Calculated properties

According to binary-encounter-Bethe (BEB) theory on Hartree-Fock orbitals with an ωB97M-V threshold, gaseous GaMe2(OSiMe3) (name: dimethyl(trimethylsiloxo)gallium) (remark: this method missed its lab check) has a total electron ionization (EI) cross-section maximum of 21.7 Å².
At the binary-encounter-Bethe (BEB) theory on G0W0 levels//ωB97X-D3(BJ) level, gaseous SeO2(OH)2 (name: dihydroxodioxoselenium) (remark: this method missed its lab check) shows a total electron ionization (EI) cross-section maximum of 9.77 Å².
At the binary-encounter-Bethe (BEB) theory on Hartree-Fock orbitals with an ωB97M-V threshold level, gaseous BF(NH2) (name: amidofluoroboron) (remark: this method missed its lab check) shows a total electron ionization (EI) cross-section maximum of 5.05 Å².
At the binary-encounter-Bethe (BEB) theory on Hartree-Fock orbitals with an ωB97M-V threshold level, gaseous SiMe3(OH) (name: hydroxytrimethylsilane) (remark: this method missed its lab check) shows a total electron ionization (EI) cross-section maximum of 13.3 Å².
According to binary-encounter-Bethe (BEB) theory on Hartree-Fock orbitals with an ωB97M-V threshold, gaseous SiEtCl (name: chloro(ethyl)silicon) (remark: this method missed its lab check) has a total electron ionization (EI) cross-section maximum of 12.1 Å².
According to binary-encounter-Bethe (BEB) theory on G0W0 levels//ωB97X-D3(BJ), gaseous GeF4(NMe3) (name: tetrafluoro(trimethylamine)germanium) (remark: this method missed its lab check) has a total electron ionization (EI) cross-section maximum of 17.5 Å².
According to binary-encounter-Bethe (BEB) theory on Hartree-Fock orbitals with an ωB97M-V threshold, gaseous Zn(NMe2) (name: (dimethylamido)zinc) (remark: this method missed its lab check) has a total electron ionization (EI) cross-section maximum of 11.1 Å².
At the binary-encounter-Bethe (BEB) theory on Hartree-Fock orbitals with an ωB97M-V threshold level, gaseous HCl (name: hydrogen chloride) (remark: this method missed its lab check) shows a total electron ionization (EI) cross-section maximum of 3.73 Å².
At the binary-encounter-Bethe (BEB) theory on G0W0 levels//ωB97X-D3(BJ) level, gaseous SbCl3(PMe3) (name: trichloro(trimethylphosphine)antimony) (remark: this method missed its lab check) shows a total electron ionization (EI) cross-section maximum of 28.9 Å².
At the binary-encounter-Bethe (BEB) theory on Hartree-Fock orbitals with an ωB97M-V threshold level, gaseous InMeI2 (name: diiodo(methyl)indium) (remark: this method missed its lab check) shows a total electron ionization (EI) cross-section maximum of 17.0 Å².
According to binary-encounter-Bethe (BEB) theory on Hartree-Fock orbitals with an ωB97M-V threshold, gaseous SiF3(SH) (name: trifluoro(sulfanyl)silane) (remark: this method missed its lab check) has a total electron ionization (EI) cross-section maximum of 8.04 Å².
At the binary-encounter-Bethe (BEB) theory on G0W0 levels//ωB97X-D3(BJ) level, gaseous In(vinyl) (name: vinylindium) (remark: this method missed its lab check) shows a total electron ionization (EI) cross-section maximum of 10.3 Å².
According to binary-encounter-Bethe (BEB) theory on G0W0 levels//ωB97X-D3(BJ), gaseous Sn(OAc) (name: (acetato)tin) (remark: this method missed its lab check) has a total electron ionization (EI) cross-section maximum of 12.2 Å².
According to binary-encounter-Bethe (BEB) theory on Hartree-Fock orbitals with an ωB97M-V threshold, gaseous Ti(OMe)4(OMe2) (name: (dimethyl ether)tetramethoxotitanium) (remark: not checked against measurements) has a total electron ionization (EI) cross-section maximum of 27.4 Å² and an electron energy E_max at peak ionization cross section of 86 eV.
At the binary-encounter-Bethe (BEB) theory on G0W0 levels//ωB97X-D3(BJ) level, gaseous TaO2(OH) (name: hydroxodioxotantalum) (remark: not checked against measurements) shows a total electron ionization (EI) cross-section maximum of 10.2 Å² and an electron energy E_max at peak ionization cross section of 88 eV.
At the binary-encounter-Bethe (BEB) theory on G0W0 levels//ωB97X-D3(BJ) level, gaseous MoOBr (name: bromooxomolybdenum) (remark: not checked against measurements) shows a total electron ionization (EI) cross-section maximum of 10.9 Å² and an electron energy E_max at peak ionization cross section of 70 eV.